Q: What does r²SCAN give for orthorhombic Ti₅In in No. 65?
A: The ΔHf is -0.12 eV atom⁻¹.

Q: What does r²SCAN give for Cu2PS4 in I-4?
A: The ΔHf is -0.31 eV atom⁻¹.

Q: What does r²SCAN give for hexagonal Nd₇Ni₅In₆Ge₃ in No. 174?
A: The ΔHf is -0.68 eV atom⁻¹.

Task: estimate the r²SCAN result for orthorhombic RuGe₂ in No. 64.
Answer: ΔHf -0.15 eV atom⁻¹

Task: estimate the r²SCAN result for tetragonal NaBa₄Al₂B₈O₁₈Br₃ in No. 102.
Answer: ΔHf -2.86 eV atom⁻¹

Q: What does r²SCAN give for tetragonal Sc₄SiSe₃ in No. 139?
A: The ΔHf is -1.62 eV atom⁻¹.

Task: estimate the r²SCAN result for orthorhombic Al₆Zr₂₄N₁₃ in No. 38 (non-spin-polarized).
Answer: ΔHf -1.28 eV atom⁻¹

Task: estimate the r²SCAN result for Ni9InSb2 in P4/mmm.
Answer: ΔHf -0.09 eV atom⁻¹

Q: What does optB86b-vdW give for Cu4ZrTe4 in I-42m?
A: The ΔHf is -0.28 eV atom⁻¹.

Q: What does r²SCAN give for tetragonal Co₅Ir₄ in No. 139?
A: The ΔHf is 0.07 eV atom⁻¹.

Q: What does r²SCAN give for rhombohedral HgGa₄P₄Se in No. 160?
A: The ΔHf is -0.44 eV atom⁻¹.

Task: estimate the r2SCAN+rVV10 result for monoclinic Sc₃SbTe₃ in No. 11.
Answer: ΔHf -1.31 eV atom⁻¹

Task: estimate the r²SCAN result for monoclinic ErCuW₂O₈ in No. 13.
Answer: ΔHf -2.48 eV atom⁻¹

Task: estimate the r²SCAN result for orthorhombic Sr₃Ni₄Ge₄ in No. 71.
Answer: ΔHf -0.48 eV atom⁻¹

Task: estimate the r²SCAN result for Ba5Ga5Sb in P-6m2.
Answer: ΔHf -0.70 eV atom⁻¹

Task: estimate the B3LYP result for CaZr(AsO4)2 in I-4m2.
Answer: ΔHf -2.32 eV atom⁻¹